Simulation summary

| Formula | System | Method | Remark | Result |
|---|---|---|---|---|
| a-SiOₓ (x = 1.5, Si44O66 model) | one NH3 molecule, at one cell's bottleneck, in a ring of 9 Si and 6 O atoms, centred 1.85 Å from the nearest atom of the undisturbed glass, closest contact H to O 1.90 Å | r²SCAN on r²SCAN+rVV10 geometries | not checked against measurements; the glass is a bond-switching model; for the intact gas, which may also react with the glass | energy barrier for permeation from the gas phase to the highest saddle point on the most favourable path through the glass 1.07 eV; Ea for diffusion (highest transition state on the easiest route through the glass vs. the most stable site) 1.47 eV |
| As2Se3 with an amorphous structure | one NH3 molecule | r²SCAN+rVV10 | not checked against measurements; a learned potential made the glass; in some cells one of the path's saddles is unconfirmed, so the barrier may be too low, or a lower path may be missing | activation energy for permeation, from the gas phase to the top of the easiest path through the glass (median of 5 cells) 0.39 eV; median ZPE-corrected permeation barrier over 5 cells, from the free gas to the highest point of the easiest path through the amorphous network 0.45 eV |